Simulation summary

Mo(III) impurity center in a Cs2NaInCl6 host by embedded-cluster CASCI(3,5) on r2SCAN orbitals → E(²E_g) 1.271 eV, Stokes shift energy of the ⁴T_2 level 0.578 eV, luminescence energy 1.271 eV
Mo(III) impurity center in a Cs2NaInBr6 host by embedded-cluster CASCI(3,5) on r2SCAN orbitals → E(²E_g) 1.226 eV, ⁴T_2 absorption 2.331 eV, Stokes shift energy of the ⁴T_2 level 0.513 eV, luminescence energy 1.226 eV